SrCoOSe (space group P63mc)
functional: r2SCAN and HSE06
electronic part of the relative permittivity (εel): 4.82
ionic part of the relative permittivity: 4.18
refractive index (RI): 2.20
birefringence magnitude: 0.187
sub-bandgap reflectance: 0.140
electronic dipole polarizability: 10.7 Å³ per formula unit

Ga2Se2S (space group Cc), holes
functional: r2SCAN + SOC
thermopower at 900 K for a doping level of 1e+18 cm⁻³: 717 μV/K
thermopower at 900 K for a doping level of 1e+19 cm⁻³: 519 μV/K
thermopower at 900 K for a doping level of 1e+20 cm⁻³: 324 μV/K
thermopower at 900 K for a doping level of 1e+21 cm⁻³: 145 μV/K

dolomite calcium magnesium carbonate
functional: DFT (r2SCAN)
position of the strongest infrared absorption band: 1431 cm⁻¹
intensity of the strongest IR band: 5269 km/mol
sum of infrared (IR) band intensities: 7308 km/mol
max. polar LO freq.: 1585 cm⁻¹

Ba6PtTi5O18 (space group P3m1), at 300 K
functional: DFT (r2SCAN)
wavenumber below which vibrational modes carry 50% of the heat current: 56 cm⁻¹
wavenumber below which vibrational modes carry 90% of the heat current: 200 cm⁻¹